{"formula": "KNaTe", "sg": "P4/nmm, no. 129", "xc": "PET-OMat-S (machine-learned potential)", "c44 [GPa]": 9.16, "Poisson's ratio νH in the Hill approximation": 0.260, "polycrystalline P-wave velocity [km/s]": 3.129, "isotropic aggregate VS [km/s]": 1.781, "ΘD (elastic) [K]": 178.8}
{"formula": "IrO2 (iridium oxide)", "sg": "P42/mnm, no. 136", "case": "at 3 gigapascals", "xc": "PET-OMAD-S (machine-learned potential)", "c44 [GPa]": 114.0, "Poisson's ratio νH in the Hill approximation": 0.352}
{"formula": "Ti2CuGa", "sg": "P4/mmm, no. 123", "xc": "PET-OMAD-S (machine-learned potential)", "c44 [GPa]": 82.64, "Poisson's ratio νH in the Hill approximation": 0.337, "polycrystalline P-wave velocity [km/s]": 5.166, "isotropic aggregate VS [km/s]": 2.559, "ΘD (elastic) [K]": 351.2}
{"formula": "MgZn2SeTe2", "sg": "I-4m2, no. 119", "xc": "PET-OMat-S+D3(BJ) (machine-learned potential)", "c44 [GPa]": 22.38, "Poisson's ratio νH in the Hill approximation": 0.329, "polycrystalline P-wave velocity [km/s]": 3.842, "isotropic aggregate VS [km/s]": 1.940, "ΘD (elastic) [K]": 213.9}
{"formula": "YCo2Si2", "sg": "I4/mmm", "xc": "PET-OMAD-S (machine-learned potential)", "c44 [GPa]": 112.9, "Poisson's ratio νH in the Hill approximation": 0.227, "polycrystalline P-wave velocity [km/s]": 6.758, "isotropic aggregate VS [km/s]": 4.018, "ΘD (elastic) [K]": 547.1}
{"formula": "B2 BePd", "xc": "DFT-r2SCAN", "c44 [GPa]": 85.97, "directionally averaged bare plasma frequency [eV]": 7.268, "orientationally averaged ρλ figure of merit [10⁻¹⁶ Ω m²]": 7.811, "Poisson's ratio νH in the Hill approximation": 0.336, "polycrystalline P-wave velocity [km/s]": 5.684, "isotropic aggregate VS [km/s]": 2.826}
{"formula": "WRuGe2", "sg": "Fm-3m", "xc": "DFT-PBEsol", "c44 [GPa]": 32.11, "directionally averaged bare plasma frequency [eV]": 6.190, "orientationally averaged ρλ figure of merit [10⁻¹⁶ Ω m²]": 6.199, "Poisson's ratio νH in the Hill approximation": 0.402, "polycrystalline P-wave velocity [km/s]": 4.790, "isotropic aggregate VS [km/s]": 1.939}
{"formula": "NbNi2Al", "sg": "Fm-3m, no. 225", "observed": "Debye temperature = 280 K (Heusler)", "xc": "DFT-PBEsol", "c44 [GPa]": 88.01, "Poisson's ratio νH in the Hill approximation": 0.369, "polycrystalline P-wave velocity [km/s]": 6.023, "isotropic aggregate VS [km/s]": 2.740, "ΘD (elastic) [K]": 391.1}